Computed values

Task: estimate the r2SCAN result for GaB2 (space group P6/mmm).
Answer: density of states within about 0.2 eV of the Fermi energy 0.148 states/eV per atom

Task: estimate the PBEsol result for Ta7Ti (space group P4/mmm, no. 123).
Answer: density of states within about 0.2 eV of the Fermi energy 1.522 states/eV per atom

Task: estimate the r2SCAN result for CdGeN2 (space group I-42d, no. 122).
Answer: calculated min. direct gap 1.210 eV

Task: estimate the WC result for AlCo2Mn (space group Pm-3m, no. 221).
Answer: spin polarization around the Fermi energy 60.35 % and largest local spin magnetic moment μ_spin 2.693 Bohr magnetons

Task: estimate the rSCAN result for B4Cr3 (space group Immm, no. 71) (at a pressure of 8 GPa).
Answer: density of states within about 0.2 eV of the Fermi energy 0.585 states/eV per atom

Q: What does r²SCAN+D3(BJ) give for C5H4Cl2OS2 (space group C2/c, no. 15)?
A: The enthalpy of formation is -0.3 eV atom⁻¹.

Q: What does PBEsol give for Pb2SSe (space group P4/mmm, no. 123) (strained +4.5% in shear between [001] and [110])?
A: The E_strain is 3.032 meV atom⁻¹ and the τ is 0.820 GPa.

Q: What does MACE-MPA-0 (machine-learned potential) give for C15 Co2Sc?
A: The G_VRH is 51.50 GPa, the Hill Young's modulus EH is 138.0 GPa, the C11 is 196.0 GPa, the C12 is 117.1 GPa, the C44 is 61.55 GPa and the VRH Poisson's ratio is 0.340.

Q: What does GW (G0W0@r²SCAN) give for Al2BaO6Ti (space group P4/mmm, no. 123) (lattice fixed to that of BaAl2HfO6)?
A: The calculated E_gap is 1.2 eV.

Task: estimate the r2SCAN result for Ag3Li4Rh (space group R-3m, no. 166).
Answer: density ρ 6.632 g/cc, average distance from each atom to its closest neighbor 2.560 Å, cell length a 4.322 Å, unit-cell parameter c 21.09 Å and average distance from the Li site to its 14 nearest neighbors 2.819 Å

Q: What does SevenNet-0 (machine-learned potential) give for Ge2PbSn (space group Pmc21, no. 26)?
A: The atomic volume is 32 A^3/atom.

Q: What does B1WC give for C7H6FN3O4S2 (space group P1, no. 1) (+2.4% isotropic strain within the (001) plane)?
A: The calculated E_gap is 4.7 eV.

Task: estimate the AK13 result for BaCr2O5 (space group Pmmn, no. 59) (uniaxial [001] strain of +1.5%).
Answer: largest local spin magnetic moment μ_spin 2.001 Bohr magnetons

Q: What does r2SCAN give for CsCl-type RhIn (space group Pm-3m) (+1% biaxial strain in the (110) plane, other dimensions held)?
A: The average distance from each atom to its closest neighbor is 2.789 Å, the d_min(Rh–first shell) is 2.789 Å and the maximum distance from Rh to its first-shell neighbors is 2.807 Å.

Q: What does r2SCAN give for Si3GeC6 (space group Cm)?
A: The calculated E_gap is 0.7 eV.

Q: What does PBEsol give for Ni3O4 (space group Cmmm)?
A: The density of states within about 0.2 eV of the Fermi energy is 0.716 states/eV per atom.

Task: estimate the PBEsol result for MnSO4 (space group Cmcm).
Answer: calculated E_gap 1.2 eV

Task: estimate the PBEsol+SOC result for CaPdSb (space group P63/mmc, no. 194).
Answer: calculated E_gap 0.0 eV

Task: estimate the PBEsol result for HfMn2Ni9 (space group P4/mmm, no. 123) (uniaxial [100] strain of +1.5%).
Answer: net magnetization 0.7 μB per atom

Task: estimate the r²SCAN+rVV10 result for Zr2Ir (space group I4/mcm).
Answer: density of states within about 0.2 eV of the Fermi energy 0.976 states/eV per atom

Q: What does r2SCAN give for Cd3SbBr3 (space group Pm) (on the lattice of Cd3SbI3)?
A: The bulk elastic modulus is 13 GPa.

Q: What does HSE06 give for Co5Ru (space group Cmmm, no. 65) (remark: doubtful: it relaxed to a cell whose proportions differ from the given one's by over 8%)?
A: The density of states within about 0.2 eV of the Fermi energy is 0.311 states/eV per atom, the spin polarization around the Fermi energy is -36.59 % and the largest local spin magnetic moment μ_spin is 2.284 Bohr magnetons.

Task: estimate the PBEsol result for NbO2 (space group Fm-3m, no. 225).
Answer: enthalpy of formation -2.4 eV atom⁻¹
In experiments on NbO2 (tetragonal, I41/a), the formation enthalpy is -807 kJ/mol (298 K).

Q: What does HSE06 give for Bi2LaSi (space group P4/mmm, no. 123) (lattice fixed to that of LaGeBi2) (remark: doubtful)?
A: The density of states within about 0.2 eV of the Fermi energy is 0.480 states/eV per atom and the mean Fermi velocity ⟨vF⟩ is 7.940 10⁵ m/s.